Formula & Symmetry & Case & Theory & Remark & Result \\
\hline
NaB5C & P4mm & temperature: 300 & Boltzmann equation in PET-MAD, on a structure that the potential relaxed and DFT didn't & - & mean lattice thermal conductivity at 300 K by the Boltzmann equation in a learned potential 16.03 W/(m K); lattice thermal conductivity in its best direction at 300 K by the Boltzmann equation in a learned potential 17.28 W/(m K); lattice thermal conductivity in its worst direction at 300 K by the Boltzmann equation in a learned potential 15.41 W/(m K); ratio of the best direction's lattice thermal conductivity to the worst's at 300 K by the Boltzmann equation in a learned potential 1.12; mean lattice thermal conductivity with one isotope of each element at 300 K by the Boltzmann equation in a learned potential 17.75 W/(m K); mean width of the phonons, as a share of their frequency, at 300 K by the Boltzmann equation in a learned potential 4.73 % \\
ZnCuSi & P63/mmc & - & r2SCAN meta-GGA & - & volume 14.3 Å³ per atom \\
Ti3HgO7 & Cc & - & HSE06, of the electrons alone, at long wavelengths & - & refractive index 2.356; birefringence 0.121 \\
Pt2FeSc & P4/mmm & - & phonons alone in PBEsol, with the spins held in order, at 300 K & - & phonon-limited resistivity at 300 K 17.71 μΩ cm; phonon-limited mean free path of electrons at 300 K 8.3 nm \\
NaAl3O6H2 & R-3m & - & r2SCAN meta-GGA & - & static dielectric constant 18.5 \\
NaSrHgBi & Amm2 & - & r2SCAN+rVV10 & - & volume 32.9 Å³ per atom \\
HfGeS3 & Pnma & (001) surface plane & r2SCAN meta-GGA & - & ionization energy 5.87 eV \\
Ge10Se3 & Im-3 & - & r2SCAN+rVV10 & - & volume 22.9 Å³ per atom \\
Sn2HgSe3 & R3m & - & r2SCAN+rVV10 & - & formation energy -0.35 eV per atom \\
Al2Co4MnSc & P4/mmm & (112) surface plane & DFT (PBEsol) & - & surface energy 2.41 J/m² \\
Ta4SiAs3 & Pmm2 & (112) surface plane & r2SCAN+rVV10 & - & surface energy 2.24 J/m² \\
Ti2O2N & C2/m & - & r2SCAN meta-GGA & - & volume 10.6 Å³ per atom \\
ZnCuTmS3 & R3m & - & HSE06 hybrid DFT & 4f levels left out & calculated band gap 2.30 eV \\
LiHgAsS4 & I-4 & - & r2SCAN+rVV10 & - & shear modulus 16 GPa; Young's modulus 42 GPa \\
MnGe3O8 & Cmmm & - & r2SCAN meta-GGA & - & density 5.97 g/cm³; energy above competing phases 5 meV/atom; cohesive energy 4.99 eV/atom \\
Ca7Ge4Cl28 & P-1 & - & HSE06 hybrid DFT & - & calculated least direct gap 5.00 eV \\